DFT results

Crystal & Space group & Theory & Remark & Energy of mixing from Sc3GaN and Sc3AlN in the Pm-3m structure [meV/atom] \\
\hline
scandium aluminum gallium nitride (Sc$_6$AlGaN$_2$) & Fm$\bar{3}$m & rSCAN & doubtful: it includes the strain energy of another functional's geometry & 0.650 \\